Calculated properties

HgZnTe2 in Pna21, neutral Hg vacancy, 32-atom cell, from the pure elements
functional: DFT-LDA
remark: doubtful: it includes the strain energy of another functional's geometry
energy of formation: 2.07 eV

Ba2YAg3Bi4 in No. 115, neutral Bi on the Ag site (4-fold site), 30-atom cell, from the pure elements
functional: HSE06 hybrid DFT
remark: doubtful: it includes the strain energy of another functional's geometry
energy of formation: 0.02 eV

Cs2Sr2PAs in No. 99, neutral P on the As site, 24-atom cell, from the pure elements
functional: HSE06 hybrid DFT
remark: doubtful: it includes the strain energy of another functional's geometry
energy of formation: 0.30 eV

PtPd2Te3Se3 in No. 156, neutral Te on the Pt site, 36-atom cell, from the pure elements
functional: DFT (PBEsol)
energy of formation: 1.61 eV

CsZn2BO3Cl2 in No. 155, neutral Cs vacancy, 36-atom cell, from the pure elements
functional: r2SCAN meta-GGA
energy of formation: 5.73 eV

Zr3NbGa2C2 in P3m1, neutral Ga vacancy (next to 6 Ga, 3 Nb and 3 Zr), 32-atom cell, from the pure elements
functional: HSE06 hybrid DFT
remark: doubtful: it includes the strain energy of another functional's geometry
energy of formation: 3.07 eV

Hf3Zr2S9Se in No. 156, neutral S vacancy (site 8 of 9), 45-atom cell, from the pure elements
functional: SevenNet-l3i5 (machine-learned potential)
remark: doubtful: it includes the strain energy of another functional's geometry
energy of formation: 3.12 eV

Ti6N in No. 162, neutral N vacancy, 28-atom cell, N-rich
functional: r2SCAN meta-GGA
energy of formation: 4.36 eV

Ru2NiAgAl6 in No. 38, neutral Ru vacancy (next to 1 Ag, 9 Al and 4 Ru), 30-atom cell, from the pure elements
functional: HSE06 hybrid DFT
remark: doubtful: it includes the strain energy of another functional's geometry
energy of formation: 2.55 eV

SnHgSe2 in No. 160, neutral Sn on the Hg site, 28-atom cell, from the pure elements
functional: PET-MAD-S 1.6+D3(BJ) (machine-learned potential)
energy of formation: -1.55 eV

filled skutterudite LaOs4As12, neutral As on the Os site, 34-atom cell, from the pure elements
functional: r2SCAN meta-GGA
energy of formation: 2.35 eV

Zr3Ta2Ge3 in P63/mcm, neutral Zr vacancy, 32-atom cell, from the pure elements
functional: r²SCAN+D3(BJ)-ATM+SOC
energy of formation: 3.29 eV

HfCu8In3 in No. 156, neutral Hf on the Cu site (site 4 of 4), 36-atom cell, from the pure elements
functional: r²SCAN+SOC
remark: doubtful: it includes the strain energy of another functional's geometry
energy of formation: 1.25 eV

Ga3Al2N4P in No. 8, neutral P on the Ga site (site 3 of 3), 30-atom cell, from the pure elements
functional: r²SCAN+D4
remark: doubtful: it includes the strain energy of another functional's geometry
energy of formation: 2.85 eV

VIrRh2 in P4/mmm, neutral C interstitial, 32-atom cell, from the pure elements
functional: SCAN
remark: doubtful: it includes the strain energy of another functional's geometry
energy of formation: 1.32 eV

LiAg3I4 in No. 121, neutral interstitial Li, 32-atom cell, from the pure elements
functional: DFT (PBEsol)
energy of formation: 0.37 eV